Computed values

## ordered GaTe0.5Se0.25S0.25, sheet, -2.4% in-plane biaxial strain
SCAN results
remark: doubtful
EA: 3.54 eV

## WSeTe, sheet
HSE06 hybrid DFT results
remark: doubtful
EA: 3.85 eV

## gallium monosulfide, sheet
r2SCAN meta-GGA results
EA: 3.70 eV

## ZrAsBr, sheet
PW91 results
remark: doubtful
EA: 3.58 eV

## CdSn2O3, sheet, constrained to the MgSn2O3 lattice
DFT-LDA results
EA: 3.87 eV

## CaZnCl4, sheet, constrained to the CaCdCl4 lattice
DFT (PBE) results
EA: 4.07 eV

## GeBi2Te4, sheet, +2% in-plane biaxial strain
DFT (PBE) results
remark: doubtful
EA: 4.58 eV

## MgCdCl4, sheet
DFT (PBE) results
EA: 3.56 eV

## ordered Mg0.5Cd0.5I1.25Cl0.75, sheet, +2% in-plane biaxial strain
DFT-LDA results
EA: 4.07 eV

## HfS2, sheet, +4% uniaxial strain along a shortest lattice vector
DFT-LDA results
EA: 5.51 eV

## ordered MoS1.5Se0.5, sheet, -1% in-plane biaxial strain
MS2 results
remark: doubtful
EA: 3.82 eV

## RuNiCl6, sheet, +0.5% biaxial strain in its plane
DFT (PBEsol) results
EA: 5.88 eV